First-principles data

As2Se3 (C2/m), -1% uniaxial strain along [010]; r²SCAN+D3(BJ); calculated direct band gap 0.847 eV [experimental value: unstrained As2Se3 (phase not stated): smallest direct gap = 2.2 eV (single crystal, optical absorption and photoconduction)]